Simulation summary

formula	space group	method	bulk modulus B [GPa]
Pb2LaTaO6	R-3	HSE06	95